When MgCdSTe in P3m1 (+3% biaxial strain in the (0001) plane, other dimensions held) is calculated with PW91, the E_strain is 14.42 meV/atom and the average in-plane stress (tensile positive) is 2.465 GPa. We ran r²SCAN on rhombohedral ZnMgSiGeO6 in R3 and found that its electron effective mass m* is 0.34 m_e. We ran PET-OMat-S (machine-learned potential) on tetragonal In6La in P4/nbm (under uniaxial strain of +3% in the [100] direction) and found that its E_strain is 3.937 meV/atom and its applied uniaxial stress (σ > 0 for tension) is 1.450 GPa. When monoclinic SnSiO4 in C2 (ε = +1.6% along [010], all other strain components zero) is calculated with DFT-LDA, the E_strain is 0.559 meV/atom and the applied uniaxial stress (σ > 0 for tension) is 0.706 GPa. We ran DFT-LDA on trigonal GaInPSb in P3m1 and found that its mean density of states in a window of roughly ±0.2 eV centred on E_F is 0.164 states/eV per atom and its ⟨v_F⟩ is 3.531 10⁵ m/s. We ran DFT-LDA on orthorhombic WTaSe4 in Pmmn (under uniaxial strain of -1% in the [001] direction) and found that its calculated bandgap energy is 0.00 eV. When trigonal PtLi2C2 in P-3m1 (under uniaxial strain of +0.5% in the [11-20] direction) is calculated with r²SCAN, the atomic volume is 13.3 Å³/atom. When a sheet of ZrSe2 (+1.2% uniaxial strain along the shortest lattice vector) is calculated with GGA-PBEsol, the average nearest-neighbor distance is 2.671 Å, the thickness between the outermost atoms is 3.141 Å, the shortest Zr nearest-neighbour distance is 2.671 Å, the longest center-to-vertex distance in the Zr coordination polyhedron is 2.681 Å and the transverse in-plane strain ε_trans is -0.244 %.